Calculations on the NbOI2-type TiOBr2 monolayer (nonpolar reference, fully relaxed) with r2SCAN meta-GGA (remark: not checked against measurements) yield an energy relative to the polar form of 113.66 meV per 8-atom cell. Calculations on the metal atom (of those within 4 Å) whose 1s level changes most at an O vacancy (charge +2) in amorphous In-Ga-O with In:Ga = 1:2 with LAK ΔSCF on r2SCAN geometries (remark: not checked against measurements; a learned potential made the glass; without the cell's charged background, about 0.2 eV higher per unit of positive charge; some sites include a lasting rearrangement of the glass) yield a core-level In 3d binding-energy shift (relative to its element's mean in the defect-free film, lowest of 16 sites where that is In) of -0.20 eV and a core-level In 3d binding-energy shift (relative to its element's mean in the defect-free film, highest of 16 sites where that is In) of 0.65 eV. Calculations on an O vacancy near the interface of SiO2 on polar Al0.25Ga0.75N surfaces (interface 2 between Al0.25Ga0.75N (N face, (000-1)) and amorphous SiO2, 5.8 Å into the SiO2, 2 Si nearest neighbours, EF at VBM (Al0.25Ga0.75N), with respect to O2 molecules) with r2SCAN meta-GGA (remark: one site in one model; not checked against measurements) yield a formation energy (charge 0) of 5.43 eV. With r2SCAN+rVV10, we obtain for a bilayer of BiTeI (Te-Bi-I from the bottom) on BiTeI (I-Bi-Te from the bottom) in AcB AcB stacking (stacking sequence read from the bottom up, capital letters denote anions) (remark: not checked against measurements) a valence band maximum relative to the vacuum above (at Γ) of -5.735 eV, a share of the valence band maximum on layer 1 from the bottom of 50 %, a share of the valence band maximum on layer 2 from the bottom of 50 %, a conduction band minimum relative to the vacuum above (at Γ) of -4.359 eV, a share of the conduction band minimum on layer 1 from the bottom of 50 % and a share of the conduction band minimum on layer 2 from the bottom of 50 %. With r2SCAN+rVV10//rev-vdW-DF2, we obtain for AlCl3F* → AlCl3* + F* on Al-terminated Al3Ta(110) with 8.6 F nm⁻² preadsorbed (supercell area of 1.4 nm²) (remark: the same calculation in rev-vdW-DF2 missed its lab check on clean surfaces' barriers; the surface itself rearranges; only an estimate, as no saddle converged; it binds differently on the clean surface) an energy of the transition state less that on the clean surface, both relative to the gas of 2.07 eV. Calculations on dissociation of adsorbed SiH3Cl into SiH2Cl* and H* on Si-terminated NbSi2(10-12) bearing 3.9 N(CH3)2 per nm² (supercell area of 1.53 nm²) with r2SCAN+rVV10//rev-vdW-DF2 (remark: the same calculation in rev-vdW-DF2 missed its lab check on clean surfaces' barriers; the layer rearranges into a higher form than its reference, and a lower one may exist; any barrier to entering the layer is left out) yield an energy of the transition state relative to the gas-phase reactant of -0.16 eV. With harmonic transition-state theory on r2SCAN+rVV10//rev-vdW-DF2, we obtain for the dissociation of adsorbed N2H4 into adsorbed NH2NH and H on CO-precovered Mo(321) (9.0 CO per nm²) (supercell area of 1.11 nm²) (remark: the same calculation in rev-vdW-DF2 missed its lab check on clean surfaces' barriers; the layer rearranges into a lower form than its reference; the layer has a lower arrangement that the search missed; counts from the reactant's rearranged layer; the search may have missed a lower arrangement of the layer) a log10 of the forward rate constant in s⁻¹ (200 °C) of 1.0, a log10 of the forward rate constant in s⁻¹ (300 °C) of 3.1 and a log10 of the forward rate constant in s⁻¹ (400 °C) of 4.6. With r2SCAN meta-GGA, we obtain for antipolar o-HfO2 (Pbca) with Ti substituted at 12.5% of the cation sites (epitaxial constraint: polar phase (001), biaxial strain -2%, orientation of lowest energy for this phase, 1 SQS, Hf28Ti4O64) (remark: not checked against measurements) a calculated band gap (counting any defect levels) of 3.31 eV. With harmonic transition-state theory on rev-vdW-DF2, we obtain for the CC(O)CHC(CF2)O* → CCCHC(CF2)O* + O* step on the (101) face of Al/Cu-terminated θ-CuAl2 (remark: this method missed its lab check on barriers) a log10 of the forward rate constant in s⁻¹ (200 °C) of 5.4, a log10 of the forward rate constant in s⁻¹ (300 °C) of 6.9, a log10 of the forward rate constant in s⁻¹ (400 °C) of 7.9 and a log10 of the backward rate constant in s⁻¹ (300 °C, per site at unit coverages) of -3.2. With r2SCAN meta-GGA, we obtain for an O atom (bonded to 3 In and 1 Zn; 2.83 Å from the defect) at interstitial H (charge -1; as H on metal; nearest metals Zn at 1.7 Å, In at 1.9 Å, In at 2.3 Å, In at 3.1 Å and In at 3.4 Å) in amorphous In-Zn-O with In:Zn = 5:1 (remark: not checked against measurements; a learned potential made the glass; usually not the lowest form at this charge; without the cell's charged background, about 0.2 eV higher per unit of positive charge; with the core hole its sign may differ) an initial-state O 1s binding-energy shift (relative to its element's mean in the defect-free film) of 0.24 eV and an initial-state O 1s binding-energy shift (relative to the same atom without the defect) of -0.06 eV. Calculations on diffusion of interstitial Re in niobium nitride (Nb4N3) (I4/mmm) with optB86b-vdW on r2SCAN geometries (remark: not checked against measurements; a lower path may be missing) yield a migration barrier (within the (001) plane) of 2.59 eV, a migration barrier (in all three dimensions) of 3.02 eV and a solution energy at the highest saddle (against bulk Re) of 9.68 eV. Calculations on a Sn vacancy defect (Vac_Sn) in rutile tin(IV) oxide (P42/mnm) (spin-polarized, total moment 1 μB at charge state -1 and 2 μB at charge state -2, not the lowest-energy structure but a metastable one at charge state -1) with DD-r2SCAN (remark: may be a broken-symmetry spin state; one charge is never the lowest (negative U); such values missed their lab check) yield a vertical emission energy if radiative (electron capture at charge -1) of 0.30 eV, a vertical photoionization energy (electron release from charge -2) of 2.80 eV, a vertical emission energy if radiative (hole capture at charge -2) of 1.19 eV and a vertical photoionization energy (hole release from charge -1) of 3.68 eV. Calculations on the reaction B(C2H5)3(g) + H* → B(C2H5)2* + C2H6(g) (exchange with a surface group; the molecule's C atom bonds to the surface group's H atom, and the rest of the molecule stays on the surface) at a surface Ga atom on hydrogen-terminated GaN(0001) surface (H coverage of 3/4 monolayer, surface supercell of 1.05 nm²) with rev-vdW-DF2//r2SCAN+rVV10 (remark: not checked against measurements; a lower path may exist) yield an activation barrier (from the adsorbed state) of 1.55 eV, a transition-state energy (relative to the separated reactants) of 0.98 eV, a reverse barrier (from the adsorbed products) of 1.11 eV and an overall barrier (largest rise from any state to a later one, desorption included) of 1.55 eV. Calculations on the intermediate in the aqueous oxidation of the Si-H bond of Si(SiH3)(OH)2-H (a cluster model of silicon) by ClO⁻ (3 further explicit waters, etchant at 1 mol/L, multistep oxidation; at this point: adduct) with B3LYP-D4/C-PCM yield a Si-H distance (bond to the leaving group) of 1.493 Å. Calculations on a Ga atom (bonded to 5 O; 2.88 Å from the defect) at interstitial H (charge -1; as a hydroxyl; nearest metals Ga at 2.5 Å, Ga at 2.5 Å, Ga at 2.7 Å, Ga at 2.9 Å and Ga at 3.1 Å) in Ga2O3 (amorphous) with r2SCAN meta-GGA (remark: not checked against measurements; a learned potential made the glass; metals trap two of the electrons; without the cell's charged background, about 0.2 eV higher per unit of positive charge; with the core hole its sign may differ) yield an initial-state Ga 1s binding-energy shift (relative to its element's mean in the defect-free film) of 0.13 eV and an initial-state Ga 1s binding-energy shift (relative to the same atom without the defect) of 0.09 eV. Calculations on an interstitial Mn atom paired with a substitutional Au impurity (Mn_i–Au_Si) in diamond cubic elemental silicon (lowest-energy configuration for each charge state) with HSE06 hybrid DFT yield a relaxation volume (charge 0) of 12.4 Å³, a slope of the formation energy with tensile biaxial strain in the (001) plane (charge 0, minimum over orientations) of -114 meV/%, a slope of the formation energy with tensile biaxial strain in the (001) plane (charge 0, maximum over orientations) of -59 meV/%, a slope of the formation energy with tensile strain under uniaxial stress along [110] (charge 0, minimum over orientations) of -74 meV/% and a slope of the formation energy with tensile strain under uniaxial stress along [110] (charge 0, maximum over orientations) of 20 meV/%. Calculations on the reaction cyclo[CH(SiI2)CHCHCHCH]* → (Cp)* + SiI2* on Si-terminated ZrSi2(021) (axes c < a < b) with harmonic transition-state theory on rev-vdW-DF2 (remark: this method missed its lab check on barriers; the barrier may be far too high, as the top wasn't joined to the reactant; no saddle, as the path falls straight to the products) yield a log10 of the forward rate constant in s⁻¹ (200 °C) of 11.3, a log10 of the forward rate constant in s⁻¹ (300 °C) of 11.8, a log10 of the forward rate constant in s⁻¹ (400 °C) of 12.2 and a log10 of the backward rate constant in s⁻¹ (300 °C, per site at unit coverages) of 6.4. With HSE06 hybrid DFT, we obtain for N on Si's site with added H near the interface of nitrided SiO2 on Si(001) (7.6 Å into the Si from interface 1) (remark: one site in one model; not checked against measurements) a binding energy (positive if bound) relative to a free H atom (charge +1 before and after) of 2.22 eV. With harmonic transition-state theory on r2SCAN+rVV10//rev-vdW-DF2, we obtain for the reaction Al(CH3CH(CH2)CH3)I2* → Al(CH3CH(CH2)CH3)I* + I* on Al-terminated D023-ZrAl3(110) (remark: the same calculation in rev-vdW-DF2 missed its lab check on barriers; no saddle was found on the path; a reactant or product has no intact minimum) a log10 of the backward rate constant in s⁻¹ (300 °C, per site at unit coverages) of 10.2. With transition-state theory on r2SCAN+rVV10 with PBEsol's prefactor, we obtain for a single Au adatom on Pd(100) (remark: this method missed its lab check on barriers; the slab's magnetism may be an artefact; the prefactor is assumed, and may be tenfold off) a rate per path of exchange with a surface atom (25 °C) of 9.7e-05 s⁻¹, a rate per path of exchange with a surface atom (100 °C) of 0.19 s⁻¹, a rate per path of exchange with a surface atom (250 °C) of 1000 s⁻¹ and a rate per path of exchange with a surface atom (400 °C) of 120000 s⁻¹. Calculations on the pre-reactive complex in the gas-phase reaction of GaF3 with CH3C(O)OH forming Ga(CH3C(O)O)F2 and HF (spin singlet) with ωB97X-D3(BJ) yield a H-F distance (bond that the reaction forms) of 1.51 Å and a H-F Mayer bond order (bond that the reaction forms) of 0.16. Calculations on Si on Te's site in rhombohedral Bi2Te3 (R-3m) (on the 6c site with 3 Bi + 2 Te neighbours at a mean 3.36 Å) with r2SCAN+rVV10 with HSE06 band edges (remark: a further charge may be stable; this method missed its lab check) yield a lowest stable charge of -2 e. Calculations on an O atom (bonded to 3 Ga and 1 Zn; 2.68 Å from the defect) at interstitial H (charge -1; as H on metal; nearest metals Ga at 1.6 Å, Ga at 1.7 Å, Ga at 2.8 Å, Ga at 3.0 Å and Ga at 3.1 Å) in amorphous Ga-Zn-O with Ga:Zn = 5:1 with r2SCAN meta-GGA (remark: such values missed their lab check; a learned potential made the glass; usually not the lowest form at this charge) yield a quadrupole coupling C_Q of ¹⁷O of -2.36 MHz and a field-gradient asymmetry η of 0.82. With r2SCAN-D4//ωB97X-D3(BJ), we obtain for the product complex of the gas-phase ligand exchange Cu(iPr-amd) + Al(C2H5)3 → Cu(C2H5) + Al(iPr-amd)(C2H5)2 (singlet; iPr-amd: N,N'-diisopropylacetamidinate) (remark: not checked against measurements) an enthalpy at 298 K relative to the separated reactants of -263.2 kJ/mol.